CO2 (carbon dioxide) in P42/mnm, pressurized to 4 GPa
functional: rVV10
lowest optical phonon at the zone centre (negative if imaginary): 144.2 cm⁻¹

Na2RhO2F in P-3m1
functional: DFT (r2SCAN)
lowest optical phonon at the zone centre (negative if imaginary): 123.0 cm⁻¹
mean electronic relative permittivity: 4.353
long-wavelength refractive index (mean over directions): 2.086
birefringence (extraordinary less ordinary index): -0.688

As3Ga2In2Sb in P3m1, pressurized to 1 GPa
functional: DFT (r2SCAN)
lowest optical phonon at the zone centre (negative if imaginary): 29.36 cm⁻¹

Cd3HgMgTe5 in R3m
functional: DFT (r2SCAN)
lowest optical phonon at the zone centre (negative if imaginary): 18.48 cm⁻¹
mean lattice thermal conductivity at 300 K: 1.853 W/(m K)
lattice thermal conductivity across the c axis at 300 K: 2.235 W/(m K)
mean lattice thermal conductivity at 300 K with a single isotope of each element: 1.880 W/(m K)

S2SeY2 in Immm, +2.25% [010]/[100] shear strain
functional: DFT-PBEsol
lowest optical phonon at the zone centre (negative if imaginary): 57.40 cm⁻¹

LaNiP2Rh in I-4m2
functional: hybrid DFT (HSE06)
lowest optical phonon at the zone centre (negative if imaginary): 88.47 cm⁻¹

I4MgV in R-3m, +3.6% strain applied along the [11-20] axis
functional: r2SCAN+D3(BJ)
lowest optical phonon at the zone centre (negative if imaginary): 16.38 cm⁻¹

AlCdCuS3 in Cm
functional: DFT (r2SCAN)
lowest optical phonon at the zone centre (negative if imaginary): 59.78 cm⁻¹